DFT results

Calculations on ScRhAl5 [P4/mmm] with r2SCAN yield a ρ × λ (worst axis) of 20.8 ×10⁻¹⁶ Ω m². With r2SCAN, we obtain for HfCuB [Cmcm] a computed energy gap of 0.00 eV. Calculations on Tb3Ni13B2 [P6/mmm] with r2SCAN yield a C_abs/V of a small sphere in water (400–700 nm) of 16 μm²/μm³ and a C_abs/V of a small sphere in water (700–1350 nm) of 4.1 μm²/μm³. With HSE06, we obtain for RbK(NH2)2 [Pm] a computed energy gap of 3.49 eV.